Simulation summary

Within ωB97M-V//r2SCAN+rVV10, the etch step H2O2(g) → H2O (near the surface, with no covalent bond to it) + O (on the site's own Ge and its neighbour Si), with the surface's Ge-Si (the named bond) parted (the first reaction of H2O2 near the Ge-Si dimer bond of (*Si)2(*SiH)GeH; Ge in place of the reacting Si atom) on Si(100)(2×1)-H, one H atop each dimer atom (1.18 nm² cell) (remark: not checked against measurements) is found to have an adsorption energy before reaction (negative if bound) of -0.24 eV and a reaction energy (from the separated reactants to the product) of -4.74 eV.